{"formula": "InAlAsSb", "sg": "R3m", "case": "Zn substituting for In (next to 1 As and 3 Sb), 1 in 8", "xc": "r²SCAN", "remark": "doubtful: the moment doesn't fit the electron count, so bands are partly filled on this k-mesh", "net spin moment of the cell [μB]": 0.558, "largest spin moment on one atom [μB]": 0.057}
{"formula": "SrMoN3", "sg": "P1", "case": "V substituting for Mo (site 1 of 2), 1 in 6", "xc": "PBEsol", "net spin moment of the cell [μB]": 1, "largest spin moment on one atom [μB]": 0.185}
{"formula": "monoclinic Ga7P3As3Sb", "sg": "Cm, monoclinic", "case": "neutral missing Ga atom (VGa) (site 6 of 7), 42 atoms/cell", "xc": "LDA", "remark": "doubtful", "net spin moment of the cell [μB]": 0.223, "largest spin moment on one atom [μB]": 0.068}
{"formula": "gamma-Ba4Ta2O9", "sg": "P6_3/m, hexagonal", "case": "H replacing O (HO) (5-fold site), 1-in-18 replacement", "xc": "MN15-L", "net spin moment of the cell [μB]": 1, "largest spin moment on one atom [μB]": 0.288}